Calculated properties

We ran PBEsol ΔSCF on r2SCAN+rVV10 geometries on a Si atom (bonded to N and 3 C; one of 2 alike) of intact adsorbed SiMe3(NHSiMe3) on clean Mo(110) (surface coverage 0.89 nm⁻²) (remark: not checked against measurements; the hole is probably overscreened in this small cell) and found that its core-level Si 2p3/2 binding-energy shift (relative to Si bonded to N and 3 C in gaseous SiMe3(NHSiMe3), after adding the adsorbate-free surface's work function) is 0.00 eV.

When Si vacancy in ZrSi (Cmcm) is calculated with LAK + defect scattering theory (remark: not checked against measurements; may not be converged with the cell's size), the direction-averaged residual resistivity per atomic percent in the dilute limit is 36.6 μΩ cm per at.%.

We ran HSE06 on r2SCAN+rVV10 geometries on the 180° domain boundary on (10-10) in wurtzite Al0.917Y0.083N (IDB* zigzag wall, one random alloy configuration, 216-site supercell) (remark: not checked against measurements) and found that its σDW is 175 mJ/m² and its mean barrier for sideways motion of the flat domain wall by one step is 524 mJ/m².

We ran r2SCAN-D4//ωB97X-D3(BJ) on the gas-phase dissociation Ga(tBu) → Ga + tBu (remark: not checked against measurements) and found that its BDE at 0 K is 1.92 eV.

When dissociative ionization of gas-phase NH2 by electron impact to give NH⁺ + H + 2e⁻ is calculated with B2GP-PLYP-D3(BJ)//ωB97X-D3(BJ) (remark: not checked against measurements; a ground state's spin is unsure), the minimum energy thermochemically required for the reaction at 0 K is 17.41 eV.

When the gas-phase dissociation InMe2F⁺ → InMeF⁺ + CH3 is calculated with ωB97M-V//ωB97X-D3(BJ) (remark: not checked against measurements), the reaction energy for dissociation at 0 K is 0.75 eV.

When the etch step (*N)3Si(NH2) + HCl(g) → (*N)3SiCl + NH3(g) (HCl replacing NH2) on a-Si3N4 with 4.3 NH2/nm² and 4.3 NH/nm² (Si center with Si-N distances of 1.72, 1.75, 1.77 and 1.77 Å before reaction, 1.72 Å bond cleaved, 1.16 nm² simulation cell) is calculated with HSE06-D3(BJ)//r2SCAN+rVV10 (remark: one patch of a glass that a learned potential made; one site of one small amorphous model; the surface is metastable, as it has a lower form), the theoretical pre-reaction bandgap of the thin slab with surface states is 4.34 eV, the E_HOMO (slab, before reaction, vs. vacuum) is -5.17 eV and the E_LUMO (slab, before reaction, vs. vacuum) is -0.83 eV.

We ran r2SCAN+rVV10 on the reaction OH* + N2H4 → NHNH2* + H2O (surface group's replacement) on amorphous InGaZnO4 with 6.9 OH per nm² (1.16 nm² cell) (remark: one patch of a glass that a learned potential made) and found that its pre-reaction HOMO level of the slab relative to E_vac is -5.86 eV, its pre-reaction slab LUMO (vs. vacuum) is -3.99 eV and its transition-state shift in the cell's outward dipole with respect to the surface before the reaction step is 0.50 e Å.